Calculated properties

MnMoF₆ (space group P-1) by r2SCAN+U => gap slope with pressure -71.8 meV/GPa, theoretical gap slope with log volume 0.92 eV, theoretical least direct gap slope with log volume 0.87 eV, log moment slope with log volume 0.01, hydrostatic bulk modulus 12.8 GPa